Calculated properties

r2SCAN+rVV10 run on La₂PCl₂ (P3̄m1, No. 164) finished: formation energy = -2.34 eV per atom